Simulation summary

Q: What does r2SCAN meta-GGA give for Ba₂Cr₃As₂O₂ in I4/mmm?
A: The net moment is 0.00 μB/atom.

Q: What does r2SCAN meta-GGA give for Fe3Co2Rh2 in R-3m?
A: The net moment is 2.17 μB/atom.

Q: What does r2SCAN+rVV10 give for Pd₂VSe₃ in P2₁/m?
A: The net moment is 0.00 μB/atom.

Task: estimate the r2SCAN meta-GGA result for Co₃Ni₁₃ in Amm2.
Answer: net moment 0.94 μB/atom

Task: estimate the r2SCAN meta-GGA result for NiIr₄ in I4/m.
Answer: net moment 0.24 μB/atom

Task: estimate the r2SCAN meta-GGA result for Pa3As4 in I-43d.
Answer: net moment 0.41 μB/atom

Task: estimate the r2SCAN+U result for K₃Mg₂CoF₉ in P-3m1.
Answer: net moment 0.20 μB/atom

Q: What does r2SCAN+rVV10 give for Rb₂MnSiS₄ in Fddd?
A: The net moment is 0.00 μB/atom.

Q: What does r2SCAN meta-GGA give for V4MnRu in Cmmm?
A: The net moment is 0.00 μB/atom.

Q: What does r2SCAN meta-GGA give for Li2CuW2O8 in P-1?
A: The net moment is 0.00 μB/atom.

Task: estimate the r2SCAN+U result for BaNi(SO4)2 in C2/m.
Answer: net moment 0.00 μB/atom

Task: estimate the r2SCAN+U result for MnTi₂O₅ in Cmcm.
Answer: net moment 0.00 μB/atom

Task: estimate the r2SCAN meta-GGA result for Ba₄AgP in P4/mmm.
Answer: net moment 0.00 μB/atom

Q: What does r2SCAN meta-GGA give for Hf₂Co₄Ga₃ in C2/m?
A: The net moment is 0.00 μB/atom.

Q: What does r2SCAN meta-GGA give for CaCuO₂ in P2₁/m?
A: The net moment is 0.00 μB/atom.

Q: What does r2SCAN+U give for BiNiO₃ in P-1?
A: The net moment is 0.00 μB/atom.